{"compound": "tetragonal Cu₃SiS₄", "space_group": "I-42m, No. 121", "method": "r²SCAN", "volumetric mass density [g/cm^3]": 4.13, "formation energy with respect to competing phases [meV atom⁻¹]": -18, "crystal binding energy relative to isolated atoms [eV atom⁻¹]": 4.06, "density of states at the Fermi energy [per eV per atom]": 0.83}